We ran SevenNet-0 (machine-learned potential) on Ag2AlGaO2Se2 [Pm] (remark: doubtful: it includes the strain energy of another functional's geometry) and found that its alloy formation enthalpy from the R3m parent compounds AgAlOSe and AgGaOSe is -1.229 meV per atom.